LiAu3Ga3 (R3m, #160) by DFT (r2SCAN) => density 10.98 g/cm³, energy above competing phases 67 meV/atom, cohesive energy 3.18 eV/atom, states at Fermi level 0.31 per eV per atom
CdIn4P4Se (R3m, #160) by r2SCAN+rVV10 => density 4.94 g/cm³, energy above competing phases 11 meV/atom, cohesive energy 3.29 eV/atom
Ca2H3Br (P-3m1, #164) by DFT (r2SCAN) => density 3.01 g/cm³, energy above competing phases 14 meV/atom, cohesive energy 3.17 eV/atom
ZnSnAsP (Cc) by DFT (r2SCAN) => density 5.04 g/cm³, energy above competing phases 2 meV/atom, cohesive energy 3.01 eV/atom
Sc7Ga2Te2 (Imm2, #44) by DFT (r2SCAN) => density 4.70 g/cm³, energy above competing phases 17 meV/atom, cohesive energy 4.29 eV/atom, states at Fermi level 0.57 per eV per atom
Ta3W6Mo (P21/m) by DFT (r2SCAN) => density 17.65 g/cm³, energy above competing phases 25 meV/atom, cohesive energy 7.83 eV/atom, states at Fermi level 0.39 per eV per atom
Pr4UN5 (I4/m) by r2SCAN+rVV10 => density 8.67 g/cm³, energy above competing phases 11 meV/atom, states at Fermi level 0.33 per eV per atom
CuGe2P3 (Cc, #9) by DFT (r2SCAN) => density 4.37 g/cm³, energy above competing phases -37 meV/atom, cohesive energy 3.78 eV/atom; vs experiment: CuGe2P3 (phase not stated): density 4.318 g/cm³
TiW2Re (Immm, #71) by DFT (r2SCAN) => density 16.14 g/cm³, energy above competing phases 28 meV/atom, cohesive energy 7.25 eV/atom, states at Fermi level 0.44 per eV per atom
Zr4N (Pm-3m, #221), NM calculation by DFT (r2SCAN) => density 6.63 g/cm³, cohesive energy 6.30 eV/atom, states at Fermi level 0.816 per eV per atom
orthorhombic MnNiGe (Pnma, #62) by DFT (r2SCAN) => density 7.81 g/cm³, energy above competing phases 13 meV/atom, cohesive energy 4.23 eV/atom, states at Fermi level 0.45 per eV per atom
La3Nb2N6 (I4/mmm, #139) by DFT (r2SCAN) => density 6.81 g/cm³, energy above competing phases -207 meV/atom, cohesive energy 6.41 eV/atom, states at Fermi level 0.17 per eV per atom
Ba3Co8Rh2O17 (R-3m, #166) by DFT (r2SCAN) => density 6.64 g/cm³, energy above competing phases 53 meV/atom, cohesive energy 5.02 eV/atom, states at Fermi level 0.22 per eV per atom
B2 ScZn (Pm-3m, #221) by DFT (r2SCAN) => density 4.96 g/cm³, energy above competing phases -56 meV/atom, cohesive energy 3.16 eV/atom, states at Fermi level 0.75 per eV per atom
defect chalcopyrite HgIn2Te4 by r2SCAN+rVV10 => density 6.35 g/cm³, energy above competing phases -16 meV/atom, cohesive energy 2.67 eV/atom; vs experiment: density 6.3 g/cm³ (defect chalcopyrite (uncertain))
Nb14S5 (Pnma, #62) by DFT (r2SCAN) => density 7.76 g/cm³, energy above competing phases -10 meV/atom, cohesive energy 6.17 eV/atom, states at Fermi level 0.50 per eV per atom